crystal, space group, system, functional, remark, surface energy [J/m2]
Ti2Mo2Ru, I4/mmm, "(110) surface, 4.4 Å film", GGA-PBEsol, -, 2.75
L12 Pt3Al, -, "(311) facet, 3.5 Å film", r²SCAN, "doubtful: the cells may differ in a second way, such as a distortion that only some of them made, so their differences needn't come from the stated change", 2.09
tetragonal Ti4CuBi2, I4/mcm, "(101) facet, 6.5 Å film", HSE, doubtful: it includes the strain energy of another functional's geometry, 1.42
orthorhombic CaRu2Ga3, Cmcm, "(110) facet, 18.1 Å film", LDA, doubtful: it includes the strain energy of another functional's geometry, 1.68